Computed values

r2SCAN meta-GGA gives BaTa3Zn5 (P-3m1) a net moment of 0.00 μB per atom.